DFT results

Calculations on the surface reaction cyclo[CH(CH$_{3}$)CH$_{2}$N(CH$_{3}$)$_{2}$SiO](ads) → SiOCH(CH$_{2}$N(CH$_{3}$)$_{2}$)(CH$_{3}$)(ads) on Ni(111) with harmonic transition-state theory on RPBE//rev-vdW-DF2 (remark: the surface itself rearranges; further bonds break past the saddle) yield a log10 k$_{f}$(200 °C) in s⁻¹ of -16.9, a log10 k$_{f}$(300 °C) in s⁻¹ of -11.7, a log10 k$_{f}$(400 °C) in s⁻¹ of -8.1 and a log10(k_−1/s⁻¹), reverse step, T = 300 °C of -5.9.
With LC-ωPBE-D3(BJ)/SMD//B3LYP-D4, we obtain for the Al-O cleavage reaction in the wet etch of Al silicate by aqueous OH⁻ (model cluster Al(OH)$_{2}$(H$_{2}$O)-OSi(OH)$_{3}$) (hydrolysis reaction, 3 additional explicit waters, etchant concentration 1 mol/L) (remark: this method missed its lab check; the metal has fewer neighbors than in many solids, so may react far more easily than its film; the metal may hold too few waters; ωB97M-V's barriers on metals are below measured ones; forms with a further bridge, which can be much lower, were left out) a free energy of activation ΔG$_{act}$ (25 °C, max. rise from reactants or any prior minimum) of 54.0 kJ/mol and a common logarithm of the transition-state theory (TST) rate per bond per second in 1 molar etchant at 25 °C of 3.3.
Calculations on Pmc2₁ MgZnO$_{2}$ with an W-for-Mg substitution level of 3.12% (6.6×10²⁰ cm⁻³) (long-range-ordered alloy, q = 0 dopant with periodic images, r2SCAN lattice of the undoped host, site point group m, no SOC) with LAK on r2SCAN geometries (remark: not checked against measurements; another form is close in energy, and other methods may prefer it) yield a Fermi energy measured from the bottom of the conduction band for rigid filling of the undoped host bands with as many electrons of 0.740 eV and a Fermi-level density of states N(E$_{F}$) for the same number of electrons in rigid host bands of 1.6e+21 per eV per cm³.
With LAK on r2SCAN geometries, we obtain for an O atom (of a hydroxyl; neighbours In at 2.17 Å (which has 5 O), In at 2.19 Å (6 O); H at 0.979 Å; 0.98 Å from the defect) at an O vacancy holding two H (charge +2; as one H on metal and a hydroxyl; the missing O was bonded to 2 Ga; nearest metals Ga at 1.8 Å, Ga at 2.0 Å, Ga at 2.7 Å, In at 3.3 Å and In at 3.5 Å) in amorphous In-Ga mixed oxide with a molar In-to-Ga ratio of 1:2 (remark: such values missed their lab check; a learned potential made the glass; the sign means little, as η is near 1) a ¹⁷O QCC (C_Q) of -5.54 MHz and an asymmetry parameter η of the electric field gradient tensor of 0.72.
With transition-state theory on HSE06-D3(BJ)//r2SCAN+rVV10 with a ωB97M-V cluster correction, we obtain for the reaction Ge-H* + Si2Cl6 → Ge-Cl* + SiH(SiCl3)Cl2 (ligand's swap with surface hydrogen; SiCl3 = trichlorosilyl) on H-covered Ge(100)-(2×1) at 1 ML (one H per dimer atom) (slab model with a 1.28 nm² lateral cell) (remark: not checked against measurements) a log10 k (s⁻¹) for barrier crossing from the adsorbed state, 300 °C of -0.4 and a log10 k (s⁻¹) for barrier crossing from the adsorbed state, 400 °C of 1.6.
With rev-vdW-DF2, we obtain for the reaction Rh(EtCp)(cod)* + O* → Rh(cyclo[C(CHCH3)CHCHCHCH])(cod)* + OH* on Rh(100) (cod: 1,5-cyclooctadiene) (remark: this method puts whole depositions too far uphill; an adsorbed state has a lower form, perhaps behind a barrier; an adsorbate's ring lies on the surface, and has nearly left its metal) a ΔE$_{r}$ (each adsorbed species calculated separately) of -2.08 eV.
Calculations on an ordered monolayer of the sulfonic acid C8H18O3S (R-SO3H → RSO3* + ½ H2, R = octyl) on bare Al(111) (4.84 molecules per nm², 1 per cell) with r2SCAN+rVV10 on rev-vdW-DF2 geometries (remark: this kind of calculation missed its lab check; such changes were mostly too negative; a thicker slab binds a little more weakly) yield a ΔΦ of -2.09 eV.
Calculations on Sn on Ga's site next to a vacancy of As in zinc-blende GaAs in F-43m (net spin 0 μB at charge 0 and 1 μB at charge -1) with HSE06 (remark: the same atoms are lower as another defect; such values missed their lab check) yield an emission FWHM at 0 K for hole capture in charge state -1 of 0.11 eV.
With PBE0-D3(BJ)/SMD//B3LYP-D4 with no outer waters and a literature proton hydration energy, we obtain for [Ni(NH$_{2}$OH)(H$_{2}$O)$_{5}$]²⁺(aq) ⇌ [Ni(NH$_{2}$OH)(OH)(H$_{2}$O)$_{4}$]⁺(aq) + H⁺(aq) (ligand, in any protonation state: hydroxylamine) (remark: the same calculation in ωB97M-V/SMD missed its lab check; the method's mean absolute error on like measurements is 4.1 log units) an acid dissociation constant (pKa) at 25 °C of 7.2.
Calculations on Si–O bond rupture in Si(OH)$_{3}$-OH on reaction with H$_{3}$PO$_{4}$ in aqueous medium (4 additional explicit water molecules, 1 M etchant, associative mechanism) with PBE0-D3(BJ)/SMD//B3LYP-D4 (remark: this method missed its lab check; the change with temperature is unreliable) yield a common logarithm of the transition-state theory (TST) rate per bond per second in 1 molar etchant at 80 °C of 1.7 and a common logarithm of the transition-state theory (TST) rate per bond per second in 1 molar etchant at 160 °C of 1.8.
Calculations on the reaction SnH3* → SnH2* + H* (decomposition of an adsorbed fragment; the group's H moves to a surface Si atom that is three or more bonds from its site, and its Sn atom bonds to a surface Si atom that is two bonds from its site) at the two atoms of one dimer (Si-SnH3 and Si-H) on Si(001) 2×1 surface without co-adsorbates (slab model with a 2.36 nm² lateral cell) with HSE06-D3(BJ)//r2SCAN+rVV10 (remark: not checked against measurements) yield a reaction energy to the product, at the best site found of -1.36 eV.
Calculations on the reaction Al(C2H5)3* + RuCl4* → Al(C2H5)3Cl* + RuCl3* on the Al/Ru-terminated RuAl(110) surface with r2SCAN+rVV10//rev-vdW-DF2 (remark: the same calculation in rev-vdW-DF2 missed its lab check; close to its periodic image, so may depend on the cell's size; the path's real top is probably higher; only an estimate, as no saddle converged; the slab's lower magnetic state isn't used; further bonds break past the saddle) yield an activation energy relative to the separately adsorbed reactants of 1.90 eV.
With r2SCAN, we obtain for a complex of a missing O atom and a H interstitial (v$_{O}$–H$_{i}$) in monoclinic HfO$_{2}$ in P2$_{1}$/c, No. 14 (O site with 3 Hf ligands, mean bond length 2.08 Å, net spin moment 1 μB when the charge is 0 and 0 μB when it is -1, metastable geometry at charge -1) (remark: one charge is never the lowest (negative U); one vibration describes it poorly; from an extrapolated curve; such barriers missed their lab check, and real ones can be far lower) a classical electron-capture energy barrier from the crossing of the configuration-coordinate curves, initial charge 0 of 0.26 eV.
With PBEsol, we obtain for sodium and boron co-doped ZnO, rocksalt phase, at 4.17% and 4.17% of the cation sites, respectively (fully relaxed Zn$_{44}$Na$_{2}$B$_{2}$O$_{48}$ supercell, one special quasi-random structure) (remark: not checked against measurements) a unit-cell parameter a of 4.283 Å.
With rev-vdW-DF2, we obtain for CH$_{3}$O on the (211) surface of iridium precovered with 12.8 fluorine atoms per nm² (slab area 1.09 × 10⁻¹⁴ cm² per cell) (remark: this method missed its lab check on clean surfaces; the layer rearranges into a higher form than its reference, and a lower one may exist) a ΔE$_{f}$ (vs. CH$_{4}$(g), H$_{2}$O(g), H$_{2}$(g)) of 1.02 eV and an E$_{ads}$ − E$_{ads}$(clean surface), positive if weaker of 0.76 eV.
With r2SCAN + harmonic transition-state theory, we obtain for an O vacancy near the interface of Al2O3 on As-terminated GaAs(001) (2.5 Å into the amorphous Al2O3 from interface 1, the upper As-terminated (001) face of GaAs against Al2O3, total charge +1, reaction: H in the O vacancy → the vacancy + H on a nearby anion) (remark: one path at one site in one model; only H's modes are counted; no tunnelling; not checked against measurements) a factor by which the forward reaction is faster with hydrogen than with deuterium at 125 °C of 1.7 and a factor by which the forward reaction is faster with hydrogen than with deuterium at 400 °C of 1.5.
With r2SCAN ΔSCF on HSE06 geometries, we obtain for a Ge atom (bonded to 4 Si at 2.39 to 2.54 Å; 2.3 Å from the defect's centre; 0.5 Å into the Si0.75Ge0.25 from the interface) at a Ge vacancy (charge -1; spin moment 1 μB; 2.1 Å into the Si0.75Ge0.25 from the interface) in a stack of Si$_{0.75}$Ge$_{0.25}$(001)/SiO$_{2}$ heterostructure with the Si$_{0.75}$Ge$_{0.25}$ epitaxially strained to Si (remark: atoms' shifts narrowly missed their lab check; one small model of the interface; the alloy is an ordered stand-in; the mean of any spin-split line) a Ge 2p XPS peak shift towards higher binding energy from the mean peak position inside defect-free Si$_{0.75}$Ge$_{0.25}$ of -0.48 eV.
Calculations on C on N's site with added H near the interface of Si3N4 on the polar faces of GaN (d = 6.0 Å into GaN, interface 2: N-polar GaN(000$\bar{1}$)/Si$_{3}$N$_{4}$) with r2SCAN (remark: one site in one model; not checked against measurements) yield a hydrogen binding energy referenced to the free atom (Fermi energy at the GaN valence-band maximum, positive if favourable) of 3.59 eV, a hydrogen binding energy referenced to the isolated atom (Fermi energy at the center of the GaN bandgap, positive if favorable) of 2.41 eV and a BE w.r.t. free H atom (positive = bound, E$_{F}$ at GaN CB edge) of 1.23 eV.
Calculations on gaseous MoH(GeH3)Cl4 with ωB97X-D3(BJ) yield a μ$_{tot}$ of 1.40 D.
Calculations on an O atom (of a hydroxyl; neighbours In at 2.19 Å (which has 6 O), In at 2.20 Å (4 O); H at 0.992 Å; 0.99 Å from the defect) at interstitial H (charge -1; as a hydroxyl; nearest metals In at 2.7 Å, In at 2.8 Å, In at 2.8 Å, In at 3.0 Å and In at 3.0 Å) in a-InGaZnO (In:Ga:Zn = 10:1:1) with r2SCAN ΔSCF (remark: a learned potential made the glass; metals trap two of the electrons, and in HSE06 such forms are almost never as stable as charge +1; includes a lasting rearrangement of the glass; without the cell's charged background, about 0.2 eV higher per unit of positive charge) yield an O 1s binding energy relative to the average for oxygen in the defect-free film of 0.53 eV.
Calculations on a Ga vacancy near the interface of Al2SiO5 on GaN(0001) (3.5 Å into the GaN from interface 1, the Ga face, (0001), of GaN against Al2SiO5, at a site bonded to 4 N) with HSE06 (remark: one site in one model) yield a spin-only total magnetic moment of the supercell, charge state -3 of 0.00 Bohr magnetons and a nearest N–N spacing across the vacancy for q = -3 of 3.49 Å.
With r2SCAN ΔSCF on r2SCAN+rVV10 geometries, we obtain for a Co atom (bonded to 4 C and Co, and to 2 Ru of the surface; one of 2 alike) of intact adsorbed dicobalt hexacarbonyl tert-butylacetylene on adsorbate-free Ru (0001) facet (surface coverage 0.63 nm⁻²) (remark: not checked against measurements; partly dissociated, with a bond stretched by over 18%; less sure for a transition metal in a compound) a core-level Co 2p3/2 binding-energy shift (relative to Co bonded to 5 C and Co in gaseous CCTBA, after adding the adsorbate-free surface's work function) of -2.62 eV, an initial-state part of the Co 2p3/2 shift (relative to Co bonded to 5 C and Co in gaseous CCTBA, after adding the adsorbate-free surface's work function) of -0.36 eV and a final-state (screening) part of the Co 2p3/2 shift (relative to Co bonded to 5 C and Co in gaseous CCTBA, after adding the adsorbate-free surface's work function) of -2.26 eV.
With r2SCAN, we obtain for the nearest metal to an H on metal at an O vacancy holding one H (charge -1; with two electrons trapped on metals) in amorphous Ga-Zn oxide (Ga:Zn = 1:1) (remark: such values missed their lab check; a learned potential made the glass; some sites may ionize in a larger cell; some sites aren't minima in HSE06; some sites include a lasting rearrangement of the glass) a site-averaged magnitude of the ⁶⁷Zn NMR quadrupolar coupling C_Q (11 such Zn sites) of 26.5 MHz, a 11-site minimum of the magnitude of C_Q = eQV_zz/h for Zn-67 where the atom in question is Zn of 16.4 MHz, a maximum absolute nuclear quadrupole coupling constant C_Q of zinc-67 among 11 sites where that atom is zinc of 41.3 MHz and a 1σ spread in the magnitude of C_Q(⁶⁷Zn) across 11 Zn sites of 7.1 MHz.
Calculations on SiH$_{3}$OCH(CH$_{3}$)$_{2}$(ads) → SiH$_{2}$OCH(CH$_{3}$)$_{2}$(ads) + H(ads) on Ti$_{5}$Si$_{3}$(0001) with mixed Si/Ti termination with harmonic transition-state theory on rev-vdW-DF2 (remark: this method missed its lab check on barriers; the saddle has no imaginary mode on a rigid slab; the program warned about an electronic state; the barrier may be too low, as DFT didn't follow the whole path; it probably has a faster way to split; the saddle is mainly another motion than the bond's breaking) yield a log₁₀ of the surface reaction probability per collision from the gas phase at 300 °C of 0.0.